First-principles data

Crystal; Symmetry; Method; Result
Zn3HgSe2STe; #6; r2SCAN meta-GGA; "ρ 5.960 g cm⁻³; average nearest-neighbor distance 2.452 angstrom; a 6.815 angstrom; b 4.115 angstrom; cell parameter along the c axis 7.099 angstrom; ∠(a, c) of the conventional cell 90.39 degrees"
CuAgHgSiTe4; #82; HSE06 hybrid DFT; "ρ 6.331 g cm⁻³; average nearest-neighbor distance 2.616 angstrom; a 6.255 angstrom; cell parameter along the c axis 12.21 angstrom; mean separation ⟨d⟩ between copper and its 4 closest neighbors 2.593 angstrom; mean separation ⟨d⟩ between silver and its 4 closest neighbors 2.772 angstrom"